Calculated properties

monoclinic C₁₄H₁₆FeN₂O₆ in P2₁/c, monoclinic was studied in r2SCAN+rVV10, where its VBM offset between the two spin channels equals 1.19 eV and its opposite-spin conduction band edge above the CBM equals 0.17 eV.
Within r²SCAN, tetragonal Am2 Be2 Ge1 O7 in P4̄2₁m, tetragonal is found to have a VBM offset between the two spin channels of 2.10 eV and an opposite-spin conduction band edge above the CBM of 2.29 eV.
Within r2SCAN+rVV10, C30H24MnN4O8 in P-1 is found to have a VBM offset between the two spin channels of 1.74 eV and an opposite-spin conduction band edge above the CBM of 0.04 eV.
rhombohedral actinium nickel cobalt oxide (Ac₂NiCoO₆) in R3̄, rhombohedral was studied in r2SCAN+U, where its VBM offset between the two spin channels equals 0.38 eV and its opposite-spin conduction band edge above the CBM equals 1.45 eV.
Within r2SCAN+rVV10, rhombohedral barium magnesium uranium sulfide (Ba₃MgUS₆) in R3̄c, rhombohedral is found to have a VBM offset between the two spin channels of 1.35 eV and an opposite-spin conduction band edge above the CBM of 0.63 eV.
rhombohedral francium rubidium europium chloride (Fr₂RbEuCl₆) in R3̄m, rhombohedral was studied in r2SCAN+rVV10, where its VBM offset between the two spin channels equals 0.35 eV and its opposite-spin conduction band edge above the CBM equals 3.97 eV.
orthorhombic thallium tungsten bromide (Tl₃WBr₈) in Cmc2₁, orthorhombic was studied in r2SCAN+U+rVV10, where its VBM offset between the two spin channels equals 0.13 eV and its opposite-spin conduction band edge above the CBM equals 1.62 eV.
orthorhombic strontium nickel neptunium sulfide (SrNiNpS₃) in Cmcm, orthorhombic was studied in r²SCAN, where its VBM offset between the two spin channels equals 0.25 eV and its opposite-spin conduction band edge above the CBM equals 0.90 eV.
Within r2SCAN+rVV10, triclinic C₁₄H₁₈CuN₄O₁₄ in P1̄, triclinic is found to have a VBM offset between the two spin channels of 0.48 eV and an opposite-spin conduction band edge above the CBM of 1.06 eV.
Within r2SCAN+rVV10, rhombohedral rubidium cerium thorium selenide (Rb₃Ce₃ThSe₈) in R3̄m, rhombohedral is found to have a VBM offset between the two spin channels of 0.02 eV and an opposite-spin conduction band edge above the CBM of 0.04 eV.
Within r2SCAN+U, Ag2MnHCl6 in Pnnm is found to have a VBM offset between the two spin channels of 0.10 eV and an opposite-spin conduction band edge above the CBM of 2.55 eV.
monoclinic cerium zirconium fluoride (CeZrF₇) in P2₁, monoclinic was studied in r2SCAN+U, where its VBM offset between the two spin channels equals 4.34 eV and its opposite-spin conduction band edge above the CBM equals 0.65 eV.
monoclinic iron uranium chloride (FeUCl₆) in C2/m, monoclinic was studied in r2SCAN+U+rVV10, where its VBM offset between the two spin channels equals 1.38 eV and its opposite-spin conduction band edge above the CBM equals 0.91 eV.
cubic silver iron chromium selenide (AgFeCr₄Se₈) in F4̄3m, cubic was studied in r²SCAN, where its VBM offset between the two spin channels equals 0.45 eV and its opposite-spin conduction band edge above the CBM equals 0.96 eV.
Within r2SCAN+U, monoclinic Cu3 O16 P4 Pb3 in C2/c, monoclinic is found to have a VBM offset between the two spin channels of 0.08 eV and an opposite-spin conduction band edge above the CBM of 0.01 eV.
Within r2SCAN+U, rhombohedral cesium lithium cerium bromide (CsLi₂CeBr₆) in R3̄, rhombohedral is found to have a VBM offset between the two spin channels of 1.47 eV and an opposite-spin conduction band edge above the CBM of 0.84 eV.
triclinic F11 Li3 Ni5 O1 in P1, triclinic was studied in r2SCAN+U, where its VBM offset between the two spin channels equals 0.09 eV and its opposite-spin conduction band edge above the CBM equals 0.19 eV.
Pb2EuI6 in R-3m was studied in r2SCAN+rVV10, where its VBM offset between the two spin channels equals 2.27 eV and its opposite-spin conduction band edge above the CBM equals 0.00 eV.
Within r2SCAN+rVV10, monoclinic Cl6 H2 Ru1 in C2/c, monoclinic is found to have a VBM offset between the two spin channels of 0.39 eV and an opposite-spin conduction band edge above the CBM of 1.39 eV.
Within r2SCAN+U, monoclinic rubidium neptunium chloride (Rb₂NpCl₈) in C2/m, monoclinic is found to have a VBM offset between the two spin channels of 0.32 eV and an opposite-spin conduction band edge above the CBM of 0.47 eV.
Within r2SCAN+U, monoclinic O12 P3 U2 in Cc, monoclinic is found to have a VBM offset between the two spin channels of 2.30 eV and an opposite-spin conduction band edge above the CBM of 0.26 eV.
Within r2SCAN+U+rVV10, monoclinic calcium manganese chloride (CaMn₅Cl₁₂) in C2/m, monoclinic is found to have a VBM offset between the two spin channels of 0.02 eV and an opposite-spin conduction band edge above the CBM of 0.17 eV.
rhombohedral Mg1 Mo1 O12 P3 Ti1 in R3c, rhombohedral was studied in r2SCAN+U, where its VBM offset between the two spin channels equals 1.89 eV and its opposite-spin conduction band edge above the CBM equals 0.05 eV.
Within r2SCAN+U, Na3Li3Ti2F12 in P-1 is found to have a VBM offset between the two spin channels of 4.56 eV and an opposite-spin conduction band edge above the CBM of 0.65 eV.
monoclinic cerium copper sulfide (CeCuS₂) in P2₁/c, monoclinic was studied in r²SCAN, where its VBM offset between the two spin channels equals 0.79 eV and its opposite-spin conduction band edge above the CBM equals 0.23 eV.
Within r²SCAN, K3ScCr2Se6 in C2/m is found to have a VBM offset between the two spin channels of 0.10 eV and an opposite-spin conduction band edge above the CBM of 0.51 eV.
Within r2SCAN+U, triclinic Cl4 F2 K2 Pu1 in P1̄, triclinic is found to have a VBM offset between the two spin channels of 0.40 eV and an opposite-spin conduction band edge above the CBM of 0.99 eV.
monoclinic potassium strontium americium oxide (K₃Sr₂AmO₆) in C2/m, monoclinic was studied in r²SCAN, where its VBM offset between the two spin channels equals 1.03 eV and its opposite-spin conduction band edge above the CBM equals 1.70 eV.
Within r²SCAN, monoclinic magnesium vanadium oxide (MgV₃O₉) in C2/c, monoclinic is found to have a VBM offset between the two spin channels of 0.27 eV and an opposite-spin conduction band edge above the CBM of 2.77 eV.
Within r2SCAN+rVV10, monoclinic cesium scandium chromium selenide (Cs₃Sc₂CrSe₆) in C2/m, monoclinic is found to have a VBM offset between the two spin channels of 0.04 eV and an opposite-spin conduction band edge above the CBM of 0.13 eV.
Within r2SCAN+rVV10, C15H15CuN2O6P in P-1 is found to have a VBM offset between the two spin channels of 0.03 eV and an opposite-spin conduction band edge above the CBM of 0.28 eV.
cubic lanthanum vanadium fluoride (LaVF₆) in Fm3̄m, cubic was studied in r2SCAN+U, where its VBM offset between the two spin channels equals 3.49 eV and its opposite-spin conduction band edge above the CBM equals 1.20 eV.